DFT results

crystal; space group; system; experimental value; theory; remark; result
2H-GaAs; -; -; GaAs (sphalerite, F-43m): band gap = 1.42 eV (298 K); GW (G0W0@PBE); -; calculated minimum direct energy gap 0.974 eV
CuSn2ZnO4; #99; -; -; AM05; -; density of states within about 0.2 eV of the Fermi energy 0.250 states/eV per atom
3C-SiC; -; applied [001]–[110] shear of +1.5%; unstrained SiC (3C, F-43m): smallest direct gap = 5.8 eV (X5v-X1c critical point transition, assigned with band calculation, reflectivity); HSE06@PBE; -; calculated minimum direct energy gap 5.646 eV
LaNbO4; P-4m2; -; -; PBE; doubtful; CBM effective mass 0.64 m₀
Na2ZnSiO4; #20; -; -; r²SCAN; doubtful: it includes the strain energy of another functional's geometry; ΔE_f -2.4 eV per atom
AlP; #216; in the unit cell of AlAs; -; PBEsol; -; "nearest-neighbor distance averaged over all atoms 2.460 angstrom; ⟨d_NN⟩ (P site, 4-fold coordination) 2.460 angstrom"
HfSi2O6; #21; -; -; PBE; -; CBM effective mass 0.57 m₀
GaSe; -; 2D sheet; -; PBEsol; -; electron affinity (EA) 3.8 eV
RhCo2Ni; P3m1; -; -; r²SCAN; -; total magnetic moment per atom 1.3 μB/atom
beta-brass (CuZn); -; -; a = 2.95 Å (β' (β-brass), CsCl type, 298 K), density = 8.32 g/cm³ (zhanghengite, calculated from X-ray cell); PBE; -; "cell parameter a 2.959 angstrom; D_calc 8.261 g/cc; nearest-neighbor distance averaged over all atoms 2.563 angstrom"
La2ScFeO6; #123; -; -; PBEsol; -; ΔE_f -2.9 eV per atom
Tl2CdSe2O6; #166; -; -; r²SCAN; -; ΔE_f -1.0 eV per atom